Computed values

CoFeV10 (I4/mmm), keeping the Nb10FeCo lattice / r2SCAN (remark: doubtful) / density of states within about 0.4 eV of the Fermi level: 1.099 states/eV per atom / spin polarisation near the Fermi level: -31.65 % / largest spin moment on one atom: 2.995 μB
CoCaGe (Pnma), under an applied pressure of 6 GPa / HSE06 / density of states within about 0.4 eV of the Fermi level: 0.440 states/eV per atom / shear modulus (Hill average): 55.88 GPa / Young's modulus (Hill average): 144.3 GPa / enthalpy relative to the P4/nmm structure: 111.6 meV/atom / Poisson's ratio (Hill average): 0.291 / longitudinal speed of sound in a polycrystal: 5.684 km/s
Ni2RhIr5Zr8 (Cm) / HISS / density of states within about 0.4 eV of the Fermi level: 0.531 states/eV per atom
MnCr4AgSe8 (F-43m), -0.8% (001) biaxial strain / PBEsol / density of states within about 0.4 eV of the Fermi level: 0.270 states/eV per atom / spin polarisation near the Fermi level: 87.53 % / largest spin moment on one atom: 3.979 μB / energy relative to the unstrained cell: 0.742 meV/atom / mean in-plane stress, positive in tension: -0.673 GPa